Calculated properties

1. monoclinic Sr4Ca4Co7FeO24 (space group Cm): r2SCAN+U average volume per atom 11.0 A^3/atom